We ran r2SCAN+rVV10 with HSE06 band edges on interstitial Na in 2H-MoSe2 (P63/mmc) (with the pure elements as reservoirs) (remark: a lower state may be missing; not checked against measurements) and found that its defect formation enthalpy with the Fermi energy at midgap is -0.29 eV and its most stable charge state with the Fermi level at midgap is 1 e. When the (Si_In + v_In) complex in zinc blende indium monophosphide (F-43m) (charge -2, Cs symmetry, local vibrational mode: the highest of 6 found about its light atoms, mainly a stretch of P-Si) is calculated with r2SCAN (remark: further local modes may be missing), the ²⁸Si→³⁰Si isotope shift of the harmonic frequency for the defect's Si atom is -9.0 cm⁻¹. We ran DD-RSH-CAM on the point defect Au_C in 4H-carborundum (site 2b, first coordination shell 4 × Si, average site–Si distance 1.88 Å) and found that its dNN(Au–Si) at q = +3 is 2.31 angstrom, its displacement of Au from the lattice site in charge state +3 is 0.01 angstrom, its dNN(Au–Si) at q = +2 is 2.29 angstrom, its displacement of Au from the lattice site in charge state +2 is 0.13 angstrom, its dNN(Au–Si) at q = +1 is 2.25 angstrom and its displacement of Au from the lattice site in charge state +1 is 0.19 angstrom. When an ordered monolayer of the phosphonic acid C12H27O3P (R-PO(OH)2 → RPO3H* + H*, R = dodecyl, H* on a surface anion) on bare rutile TiO2(110) (coverage 5.23 molecules nm⁻², 2 per surface cell) is calculated with rev-vdW-DF2 (remark: not checked against measurements; sensitive to the slab's thickness; not every molecule is bonded to the surface; protons moved, so the layer isn't quite the equation's product), the energy change per molecule on reaction of the gas with the uncoated surface (negative if energy is released) is -2.77 eV and the grafting energy per unit area from the vapour onto the ungrafted surface (negative = favourable) is -14.5 eV/nm². When Zr on Ga's site at the prismatic stacking fault on (11-20) in GaN (P63mc) (with a shift of 1/2[1-101], charge +1) is calculated with r2SCAN (remark: not checked against measurements), the ΔE_seg (site adjacent to the fault plane, nearest position, negative = segregation favored) is -0.118 eV. When HBr adsorbed on hydroxylated monoclinic HfO2(001), with 7.6 bridging OH per nm² (coverage 0.95 per nm², intact) is calculated with r2SCAN+rVV10 (remark: at best metastable, as a reacted form is lower in r2SCAN+rVV10), the shortest H···O hydrogen-bond distance (adsorbate Br-H donor) is 1.90 angstrom and the maximum adsorption-induced Br–H bond length change is 0.035 angstrom. We ran a collision-limit estimate on ωB97M-V//PBE0-D3(BJ) on the gas-phase reaction Hf(NEtMe)(OMe)3 → Hf(OMe)3 + NEtMe (remark: not checked against measurements) and found that its log10 of an upper bound on the high-pressure rate constant in s⁻¹ at 200 °C is -20.3, its log10 of an upper bound on the high-pressure rate constant in s⁻¹ at 300 °C is -13.1 and its log10 of an upper bound on the high-pressure rate constant in s⁻¹ at 400 °C is -8.0. We ran CCSD(T)//ωB97X-D3(BJ) on the gas-phase ion-pair formation e⁻ + MnOF2 → MnF2⁺ + O⁻ + e⁻ (remark: not checked against measurements; some of this molecule's thresholds have a large triples correction; spin-contaminated) and found that its thermodynamic threshold (T = 0 K) is 12.57 eV. When an ordered monolayer of the phosphonic acid C8H19O3P (R-PO(OH)2 → RPO3H* + ½ H2, R = octyl) on bare Mo(110) substrate (coverage 4.77 molecules nm⁻², 1 per surface cell) is calculated with rev-vdW-DF2 (remark: this kind of calculation missed its lab check; such tilts were far too large), the off-normal tilt of the molecular chains is 35 degrees. We ran r2SCAN on a Zn atom (with a share of the trapped electrons; neighbours O at 1.98, 2.05 and 2.23 Å; nearest metal In at 2.66 Å; 1.99 Å from the defect) at an O vacancy holding one H (charge -1; as H on metal; the missing O was bonded to 2 In, 1 Ga and 1 Zn; nearest metals In at 1.9 Å, Ga at 1.9 Å, Zn at 2.0 Å, In at 2.7 Å and Ga at 3.6 Å) in a-InGaZnO4 (cooling rate 270 K/ps) (remark: a learned potential made the glass; it may ionize in a larger cell; metals trap two of the electrons, and in HSE06 such forms are almost never as stable as charge +1) and found that its increase in s-electron count within the atomic sphere relative to the same atom without the defect is 0.08. When an O atom (bonded to 3 In; 3.39 Å from the defect) at an O vacancy holding one H (charge -1; as H on metal; the missing O was bonded to 1 In, 1 Ga and 2 Zn; nearest metals Zn at 1.9 Å, Zn at 1.9 Å, In at 2.5 Å, Ga at 2.9 Å and In at 3.4 Å) in a-In–Ga–Zn–O with cation ratio In:Ga:Zn = 1:1:2 is calculated with HSE06 on r2SCAN geometries (remark: such values missed their lab check; a learned potential made the glass; it may ionize in a larger cell; metals trap two of the electrons, and in HSE06 such forms are almost never as stable as charge +1; includes a lasting rearrangement of the glass), the C_Q(¹⁷O) is 4.18 MHz. We ran harmonic transition-state theory on rev-vdW-DF2 on the reaction Al(Me-amd)(CH3)2* → Al(CH3)2* + Me-amd* on Cu(111) (Me-amd: N,N'-dimethylacetamidinate) (remark: this method missed its lab check on barriers) and found that its log₁₀ of the forward rate constant kf (s⁻¹) at 200 °C is 8.8, its log₁₀ of the forward rate constant kf (s⁻¹) at 300 °C is 9.7, its log₁₀ of the forward rate constant kf (s⁻¹) at 400 °C is 10.4, its log10 of the backward rate constant in site⁻¹ s⁻¹ at 300 °C and unit coverages is 11.8 and its log10 of the probability of reaction per surface impingement from the gas at 300 °C is -2.9. When S in place of one Ni atom 4.2 Å below the Al/Ni-terminated NiAl(110) surface is calculated with r2SCAN+rVV10 on rescaled rev-vdW-DF2 geometries (remark: the same calculation in rev-vdW-DF2 missed its lab check on pure metals), the ΔE_subst with H2S(g) → S + H2(g) as the S source and ferromagnetic Ni(s) as the Ni sink is 2.81 eV. We ran r2SCAN-D4//ωB97X-D3(BJ) on the gas-phase electron-impact dissociative ionization e + TeCl2 → TeCl⁺ + Cl + 2e (remark: not checked against measurements) and found that its thermodynamic threshold (T = 0 K) is 11.34 eV. When the loss of one O atom from adsorbed RuO4 to the Ru(0001) surface, leaving RuO3* and O*, at a NH precoverage of 5.9 per nm² (1.02 nm² of surface per periodic cell) is calculated with optB88-vdW//rev-vdW-DF2 (remark: the same calculation in rev-vdW-DF2 missed its lab check on clean surfaces' barriers; the clean surface's value is doubtful), the ΔEa,app (covered − clean), with gas-phase reference states is 0.56 eV. When the initial uptake of HfCl4 after the inhibitor acetic acid (100 Pa; a layer with a one-molecule gap in each cell wherever it stays) on bare Cu(111) vs. AlN(0001), surface Al atoms ¾ NH2-capped and ¼ NH3-capped (P_prec = 10 Pa) is calculated with transition-state theory on rev-vdW-DF2//r2SCAN+rVV10 (no better than guessing on published processes) (remark: this method missed its lab check on sticking probabilities; first steps on ideal surfaces, not a film's selectivity; the limits are for a further step that takes 1 s or no time; this approach missed its lab check on selectivity; uptake on Cu(111) is rough), the lower limit of log10 r_uptake(Cu(111)) − log10 r_uptake(AlN) at 350 °C is -8.9 and the upper limit of the common logarithm of the uptake rate on Cu(111) divided by that on AlN, 350 °C is 2.1.